Computed values

formula  symmetry  case  theory  remark  result
2L WS2 (R-type, midpoint of the AbA BcB → AbA CaC path)  -  at -4% biaxial strain, sites lettered from the bottom, anions in capitals  optB86b-vdW  not checked against measurements; sensitive to the choice of valence shells  ΔE relative to AbA BcB stacking 12.20 meV per unit cell; vdW gap d_vdW (atomic plane to atomic plane) 3.223 Å
gas-phase ligand-exchange reaction SiH3N(CH3)2 + BH3 → SiH4 + BH2N(CH3)2  -  -  r2SCAN-D4//ωB97X-D3(BJ)  not checked against measurements  ΔH_r(T = 298 K) -128.7 kJ/mol
the reaction Ru(tmm)(CO)3* + O* → Ru(CO)3* + CH2C(CH2)CH2O* on Ru(0001) precovered with 10.1 O per nm²  -  1.59 nm² cell, tmm: trimethylenemethane  harmonic transition-state theory on RPBE//rev-vdW-DF2  the barrier may be far too high, as the path may not begin at the reactant's lowest pose; the barrier may be too low, as DFT didn't follow the whole path; DFT didn't follow the whole path; may be too fast, as any rise to the separated fragments isn't counted  log10 of the forward rate coefficient in s⁻¹ per surface site at 200 °C, for unit coverages of the reactants -11.1; log10 of the forward rate coefficient in s⁻¹ per surface site at 300 °C, for unit coverages of the reactants -6.9; log10 of the forward rate coefficient in s⁻¹ per surface site at 400 °C, for unit coverages of the reactants -4.0
hydroxylated (0001) surface of α-quartz SiO2 with 9.7 geminal Si-OH groups per nm²  -  etch step (*O)2Si(OH)2 + H3PO4(g) → (*O)Si(OH)2(OPO(OH)2) + *OH (H3PO4 breaking the Si-O back bond), 1.44 nm² cell  HSE06-D3(BJ)//r2SCAN+rVV10  r2SCAN+rVV10 missed its lab check on barriers  intrinsic activation barrier (referenced to the adsorbed reactants) 1.95 eV; transition-state energy minus the sum of the isolated reactant energies 0.92 eV; E_a (reverse) 0.85 eV
adsorbed I atom on Ti5Si3(0001) with mixed Si–Ti termination  -  -  r2SCAN+rVV10//rev-vdW-DF2  the same calculation in rev-vdW-DF2 missed its lab check; run without spin, with rev-vdW-DF2's change with spin added; the program warned about an electronic state  adsorption energy ΔE_ads (exothermic negative) -4.19 eV; reaction energy of formation from gaseous HI and gaseous H2 -3.10 eV
Ge–O bond cleavage in Ge(OH)3-OGeH3 (a cluster model of GeO2) by HCl in aqueous solution  -  3 further explicit waters, etchant at 1 mol/L, its parts already together, associative path  ωB97M-V/SMD//B3LYP-D4  this method missed its lab check  electronic energy ΔE of the prereaction complex referenced to the free reactants -54.8 kJ/mol; ΔE_el(separated reactants → TS1, Ge–Cl formation + H transfer) -45.9 kJ/mol; adduct-intermediate electronic energy measured from the reactants at infinite separation -53.7 kJ/mol; TS2 electronic energy (Ge-O bond breaks, vs. free reactants) -37.5 kJ/mol; electronic energy of the post-reaction complex with respect to the separated reactants -43.9 kJ/mol
amorphous multicomponent oxide with In, Ga and Zn cations in a mole ratio of 1:3:2  -  O atom (bonded to 1 In and 3 Zn; 3.32 Å from the defect) at interstitial H (charge -1; as a hydroxyl; nearest metals Ga at 2.4 Å, Ga at 2.5 Å, Zn at 2.6 Å, Zn at 2.7 Å and In at 2.8 Å)  LAK on r2SCAN geometries  such values missed their lab check; a learned potential made the glass; metals trap two of the electrons, and in HSE06 such forms are almost never as stable as charge +1  ¹⁷O NMR quadrupolar coupling parameter C_Q 2.65 MHz
cubic GaSb  F-43m  thallium on a gallium site at an antiphase domain boundary lying on (110), charge 0, relative to its site in the bulk  HSE06 on r2SCAN geometries (VASP)  not checked against measurements  segregation energy at a site with 1 gallium and 3 antimony neighbours, 1.0 Å from the fault centre -0.067 eV; segregation energy at a site with 4 antimony neighbours, 3.3 Å from the fault centre -0.011 eV